LaGe2TaO8 in I-4m2 by MACE-MPA-0 (machine-learned potential) -> V/N 13.0 Å³ per atom